1. La2SiO5 (C2/c), N on O's site, site 8f at 0.2 0.44 0.43, in the growth that favours it most: r2SCAN with HSE06 band edges formation energy with the Fermi level at midgap 1.68 eV